Task: estimate the MACE-MPA-0 (machine-learned potential) result for Pt2PdNiSi4 [Pm] (remark: without LO-TO splitting).
Answer: highest optical phonon frequency at Γ 390 cm-1